DFT results

When Sr2TiMnO6 in P4/mmm, no. 123 (+0.8% (001) biaxial strain) is calculated with DFT (PBEsol) (remark: not the ground state; doubtful), the near-Fermi-level density of states (DOS, window half-width ≈ 0.2 eV) is 0.094 states/eV per atom and the spin polarisation near the Fermi level is 96.93 %.
We ran r2SCAN+rVV10 on W2SnS6 in P3m1, no. 156 (+6.75% shear deformation between [1-100] and [11-20]) and found that its near-Fermi-level density of states (DOS, window half-width ≈ 0.2 eV) is 0.053 states/eV per atom.
When TaW2MoN4 in Amm2, no. 38 is calculated with DFT (PBEsol), the near-Fermi-level density of states (DOS, window half-width ≈ 0.2 eV) is 0.439 states/eV per atom.
When HfMoN2 in P-3m1 is calculated with DFT (PBE) (remark: doubtful), the near-Fermi-level density of states (DOS, window half-width ≈ 0.2 eV) is 0.286 states/eV per atom and the mean Fermi velocity ⟨vF⟩ is 3.458 10⁵ m/s.
When TaW2 in Fmmm, no. 69 (+2.4% (001) biaxial strain) is calculated with r2SCAN+SOC, the near-Fermi-level density of states (DOS, window half-width ≈ 0.2 eV) is 0.470 states/eV per atom, the mean Fermi velocity ⟨vF⟩ is 6.900 10⁵ m/s, the strain energy is 22.63 meV/atom and the mean in-plane normal stress in the tension-positive convention is 8.637 GPa.
We ran DFT (PBE) on GeV3C3Sn in Pmm2, no. 25 (pressure: 6 GPa) and found that its near-Fermi-level density of states (DOS, window half-width ≈ 0.2 eV) is 0.500 states/eV per atom.
We ran DFT (PBEsol) on beta-elemental tin in I41/amd, no. 141 and found that its near-Fermi-level density of states (DOS, window half-width ≈ 0.2 eV) is 0.468 states/eV per atom, its mean Fermi velocity ⟨vF⟩ is 12.94 10⁵ m/s, its isotropically averaged Drude plasma energy is 9.193 eV, its in-plane Drude plasma frequency is 9.483 eV, its free-carrier plasma energy in the c direction is 8.584 eV and its direction-averaged ρλ is 8.194 10⁻¹⁶ Ω m².
We ran DFT (PBE) on elemental sodium in P63/mmc, no. 194 and found that its near-Fermi-level density of states (DOS, window half-width ≈ 0.2 eV) is 0.468 states/eV per atom, its mean Fermi velocity ⟨vF⟩ is 10.62 10⁵ m/s, its isotropically averaged Drude plasma energy is 5.973 eV, its in-plane Drude plasma frequency is 5.975 eV, its free-carrier plasma energy in the c direction is 5.968 eV and its direction-averaged ρλ is 14.20 10⁻¹⁶ Ω m². When Na (Im-3m) is measured, the plasma energy is 5.91 eV (from optical plasma edge, core polarisation neglected). When Na (bcc, Im-3m) is measured, the plasma energy is 5.71 eV (optical).
When L12 Pt3Ag is calculated with r2SCAN meta-GGA, the near-Fermi-level density of states (DOS, window half-width ≈ 0.2 eV) is 0.854 states/eV per atom.
We ran r2SCAN+D3(BJ) on Hf2SSe2Te in P3m1, no. 156 (+2.25% shear deformation between [11-20] and [0001]) (remark: doubtful) and found that its near-Fermi-level density of states (DOS, window half-width ≈ 0.2 eV) is 0.118 states/eV per atom.
We ran rev-vdW-DF2 on Au2ClI in Amm2 and found that its near-Fermi-level density of states (DOS, window half-width ≈ 0.2 eV) is 0.152 states/eV per atom and its mean Fermi velocity ⟨vF⟩ is 4.754 10⁵ m/s.
We ran DFT-LDA on a 2D sheet of ReSSe (using the VSSe cell parameters) and found that its near-Fermi-level density of states (DOS, window half-width ≈ 0.2 eV) is 0.304 states/eV per atom.
When V in Im-3m (+1% biaxial strain in the (110) plane) is calculated with DFT (PBEsol), the near-Fermi-level density of states (DOS, window half-width ≈ 0.2 eV) is 1.719 states/eV per atom, the mean Fermi velocity ⟨vF⟩ is 4.045 10⁵ m/s, the strain energy is 1.276 meV/atom and the mean in-plane normal stress in the tension-positive convention is 1.723 GPa.
When Ni2AuAlSb2 in R3m, no. 160 (-2.4% (0001) biaxial strain) is calculated with DFT (PBE), the near-Fermi-level density of states (DOS, window half-width ≈ 0.2 eV) is 0.382 states/eV per atom.
We ran DFT (PBEsol) on ErNi4Au in F-43m, no. 216 and found that its near-Fermi-level density of states (DOS, window half-width ≈ 0.2 eV) is 2.100 states/eV per atom, its spin polarisation near the Fermi level is -62.20 % and its highest spin moment of any atom is 2.664 Bohr magnetons.
When ZrMoSe3Te in P3m1, no. 156 (-1.6% (0001) biaxial strain) is calculated with r2SCAN+rVV10, the near-Fermi-level density of states (DOS, window half-width ≈ 0.2 eV) is 0.384 states/eV per atom, the strain energy is 4.779 meV/atom and the mean in-plane normal stress in the tension-positive convention is -1.968 GPa.